Computed values

N12 gives ordered In0.5Al0.5S0.25Te0.75 (space group P3m1) (+2% (0001) biaxial strain) a CBM effective mass of 0.16 m₀.

optB88-vdW gives TiSi3O8 (space group P2/m) (+0.5% (001) biaxial strain) a CBM effective mass of 1.13 m₀.

BEEF-vdW gives Ba2LaTaO6 (space group R-3) (+0.75% uniaxial strain parallel to [1-100]) (remark: doubtful) a CBM effective mass of 0.87 m₀.

LDA gives ordered Mg0.5Cd0.5S (space group P3m1) (+1% (10-10) biaxial strain) a CBM effective mass of 0.18 m₀.

r2SCAN predicts that hemusite (Cu6SnMoS8) (+3.6% shear, axes [110] and [001]) has a CBM effective mass of 0.22 m₀.

PBEsol gives ordered Ag2GeS2Te0.5Se0.5 (space group Cm) (-2% (001) biaxial strain) (remark: doubtful: the gap is so narrow that the bands may be inverted) a CBM effective mass of 0.08 m₀.

r2SCAN predicts that MgCd3Zn2S6 (space group P3m1) (-1% (11-20) biaxial strain) has a CBM effective mass of 0.20 m₀.

TASK predicts that BaSrTiS4 (space group I4mm) (remark: doubtful) has a CBM effective mass of 0.23 m₀.

r2SCAN+D3(BJ) predicts that cyclododecasulfur (sulfur) (biaxially strained by +3% in the (001) plane, cell otherwise fixed) has a CBM effective mass of 1.03 m₀.

r2SCAN+D3(BJ) gives C9H5N (space group P-1) (remark: doubtful) a CBM effective mass of 2.10 m₀.

PBEsol gives Hg3Ga2O6 (space group R-3c) a CBM effective mass of 0.93 m₀.

HSE06 predicts that MgCd2Te3 (space group Cc) (+1% axial strain along [010] at fixed cross-section) has a CBM effective mass of 0.13 m₀.

rVV10 gives C2H7N3Se2 (space group P-1) a CBM effective mass of 1.54 m₀.

r2SCAN+D3(BJ) predicts that C4H16Cl6N2Pt (space group Immm) (remark: doubtful) has a CBM effective mass of 1.71 m₀.

r2SCAN+D3(BJ) gives C8H12N4 (space group P-1) (+2.4% axial strain along [001] at fixed cross-section) (remark: doubtful) a CBM effective mass of 4.22 m₀.

HISS predicts that Cs2K3AuO2Te (space group P-4m2) has a CBM effective mass of 1.02 m₀.

LDA predicts that Ca2BiSbO6 (space group R-3) has a CBM effective mass of 0.64 m₀.

rev-vdW-DF2 predicts that C6H3I3 (space group P212121) (pressurized to 1.5 GPa) has a CBM effective mass of 1.75 m₀.

PBEsol gives Al4GaP5 (space group I-4) (on the lattice of Al4GaAs5) (remark: doubtful) a CBM effective mass of 0.35 m₀.

BLYP gives Na2ZnF4 (space group I4/mmm) a CBM effective mass of 0.53 m₀.

rVV10 predicts that C10H14O4Pt (space group P-1) (pressurized to 2 GPa) (remark: doubtful: two programs disagree under rVV10) has a CBM effective mass of 2.51 m₀.

PBEsol+D3(BJ) predicts that BiTeF (space group P3m1) (remark: doubtful: it relaxed to a cell whose proportions differ from the given one's by over 8%) has a CBM effective mass of 0.19 m₀.

PBEsol+D3(BJ) predicts that Al3SbO7 (space group R3m) has a CBM effective mass of 0.47 m₀.

rVV10 gives C10H4N4S4 (space group P21/c) (pressurized to 2 GPa) a CBM effective mass of 2.74 m₀.